First-principles data

According to r2SCAN, Nb3Si5C8 [P3m1] has an average DOS within approximately ±0.4 eV of the Fermi level of 0.329 states/eV per atom.

According to BLYP, orthorhombic CdF$_2$ [Pnma, No. 62] (biaxially strained by +2% in the (010) plane) has an electron effective mass of 0.34 mₑ. In the lab, unstrained CdF2 (Fm-3m) shows an electron mass of 0.4 m_e.

At the vdW-DF-cx level, Mn2NiMg3 [P4/mmm] (on the lattice of Mn2NiAl3) shows a net magnetic moment μ of 0.89 Bohr magnetons per atom.

At the RS-DDH level, triclinic C$_{16}$H$_{11}$IO [P1, No. 1] shows a calculated band-gap energy of 3.90 eV.

According to PBEsol, orthorhombic Al$_2$GeMn$_3$ [Cmmm, No. 65] has a bulk elastic modulus of 154 GPa.

At the HSE06 level, orthorhombic Li$_4$Pd [Immm, No. 71] shows a calculated band-gap energy of 0.00 eV.

At the PET-MAD-S 1.6+D3(BJ) (machine-learned potential) level, Hg2SnSiP4 [Aem2] shows a shear sound speed (polycrystalline) of 2.330 km/s and a Θ$_D$ (elastic) of 272.8 K.

According to PET-OMat-S (machine-learned potential), TiMo2SiN2 [P4mm] has a lowest zone-centre optic mode frequency (negative when imaginary) of -42.73 1/cm.

At the PET-MAD-S 1.6 (machine-learned potential) level, tetragonal Pd$_6$SbY [P4/mmm, No. 123] shows a bulk elastic modulus of 126 GPa.

According to PBE0-1/3, tetragonal Ba$_2$S$_2$Te$_2$Zr [I4/mmm, No. 139] (uniaxial strain ε = -1.5% along [001]) has a calculated band-gap energy of 1.68 eV.

At the HSEsol level, tetragonal FeGa$_5$U [I4/mmm, No. 139] shows a maximum atom-resolved spin moment of 2.350 Bohr magnetons.

At the LAK level, tetragonal GeHfO$_8$Si$_2$ [I$\bar{4}$m2, No. 119] shows a formation energy per atom of -2.76 eV per atom.

At the MACE-MPA-0 (machine-learned potential) level, cubic FeMnSnV [F$\bar{4}$3m, No. 216] shows a cell volume per atom of 13.6 Å³ per atom.

At the rev-vdW-DF2 level, trigonal FeNiSe [P$\bar{3}$m1, No. 164] (in the FeNiTe lattice) shows an average DOS within approximately ±0.2 eV of the Fermi level of 0.757 states/eV per atom, a degree of spin polarisation around E$_F$ of -7.75 %, a maximum atom-resolved spin moment of 2.534 Bohr magnetons and an atomic orbital magnetic moment (most magnetic element) of 0.053 Bohr magnetons.

At the r2SCAN+D3(BJ) level, monoclinic C$_2$H$_8$IN [C2/m, No. 12] (under 4.5 GPa) shows an electron effective mass of 0.62 mₑ.

According to GAM, rhombohedral AgAl$_4$Pt$_2$Ru [R$\bar{3}$m, No. 166] has a calculated band-gap energy of 0.00 eV.

According to PBEsol, orthorhombic HfK$_2$Se$_4$Sn [Imma, No. 74] has a cell volume per atom of 27.1 Å³ per atom.

At the r2SCAN level, Y3PdIn5 [P-62m] shows an average DOS within approximately ±0.2 eV of the Fermi level of 0.289 states/eV per atom, a Voigt–Reuss–Hill shear modulus of 48.25 GPa, an aggregate Young's modulus Y (VRH) of 119.6 GPa, an elastic stiffness constant C$_{11}$ of 131.7 GPa, an elastic stiffness constant C$_{12}$ of 45.76 GPa and an elastic stiffness constant C$_{13}$ of 52.31 GPa.

According to r2SCAN, cubic Laves phase Fe$_2$Zr has a density of 7.561 g/cc, an average nearest-neighbor distance of 2.651 Å, a lattice parameter a of 7.091 Å and a mean Fe-site bond distance (CN = 6) of 2.507 Å. Experiment gives Fe2Zr (Fd-3m) a density of 7.7 g/cm³ and a = 7.07 Å (cubic).

According to r2SCAN, yavapaiite-type GeO$_8$P$_2$Sr [C2/m, No. 12] has an electron effective mass of 0.63 mₑ.

According to PBEsol, tetragonal F$_4$Rb$_2$V [I4/mmm, No. 139] (120° spiral magnetic order) has a maximum atom-resolved spin moment of 2.623 Bohr magnetons and an energy with respect to the calculation started from parallel spins of -39.94 meV per V atom.

According to PBEsol, monoclinic Ag$_2$HgSSe$_3$Si [Cm, No. 8] has a photon energy at which the absorption coefficient reaches 10 μm⁻¹ of 1.588 eV, a 589 nm reflectivity of 31.29 %, an index of refraction at 589 nm of 3.261, an extinction coefficient at 589 nm of 0.910, an index of refraction at 193 nm of 1.914 and an extinction coefficient at 193 nm of 1.781.

At the HSE06 level, Li2InGaSe2Te2 [C2] shows a calculated E$_g$ (direct) of 2.593 eV.

At the MACE-MPA-0 (machine-learned potential) level, tetragonal BIr$_4$Ni$_2$Ti$_2$ [I4/mmm, No. 139] shows an elastic stiffness constant C$_{44}$ of 80.57 GPa, a polycrystalline Poisson's ratio ν (Hill average) of 0.321, a longitudinal sound speed in the polycrystalline material of 5.409 km/s, a shear sound speed (polycrystalline) of 2.775 km/s and a Θ$_D$ (elastic) of 392.1 K.

According to r2SCAN-L, Ni2In-type Mn$_2$Sn [P6$_3$/mmc, No. 194] (collinear AFM, moments changing sign from one (11$\bar{2}$0) plane to the next) (remark: doubtful: it includes the strain energy of another functional's geometry) has a total energy relative to the ferromagnetically initialized calculation of 73.37 meV per Mn atom.

At the PET-OMat-S (machine-learned potential) level, cubic Au$_2$Sn [Fm$\bar{3}$m, No. 225] shows a bulk elastic modulus of 69 GPa.

According to PBEsol, rock-salt HgTe (under 2 GPa) has an average DOS within approximately ±0.2 eV of the Fermi level of 0.536 states/eV per atom and an average Fermi velocity of 9.232 10⁵ m/s.

According to mBEEF, rhombohedral Mn$_2$S$_3$ [R$\bar{3}$c, No. 167] (under 1.5 GPa) has an average DOS within approximately ±0.2 eV of the Fermi level of 0.437 states/eV per atom and a maximum atom-resolved spin moment of 2.767 Bohr magnetons.

According to PBE0-1/3, monoclinic BaPd$_2$S$_4$ [P2$_1$/m, No. 11] (biaxially strained by +0.8% in the (001) plane) has a calculated E$_g$ (direct) of 3.416 eV.

According to HSE06, GaCu2Ag [P4/mmm] has a calculated band-gap energy of 0.00 eV.

At the LAK level, SbTeO [I4/mmm] shows a cell volume per atom of 23.2 Å³ per atom.

At the rev-vdW-DF2 level, tetragonal GeTi [P4/mmm, No. 123] shows an average DOS within approximately ±0.2 eV of the Fermi level of 0.585 states/eV per atom and an average Fermi velocity of 4.196 10⁵ m/s.